Calculated properties

| compound | symmetry | functional | result |
|---|---|---|---|
| Cr1 Rh4 Zn3 | #123 | r²SCAN | main component Vzz of the EFG tensor at Cr 0.14 ×10²¹ V/m²; quadrupole asymmetry parameter for chromium 0.00; unsigned quadrupole coupling constant (QCC) of Cr 0.493 MHz; highest Cr NQR frequency 0.246 MHz; main component Vzz of the EFG tensor at Rh 2.84 ×10²¹ V/m²; quadrupole asymmetry parameter for rhodium 0.72 |
| Bi2 Br1 I1 Se2 | #156 | r²SCAN+rVV10 | unsigned quadrupole coupling constant (QCC) of Br 43.1 MHz; highest Br NQR frequency 21.6 MHz |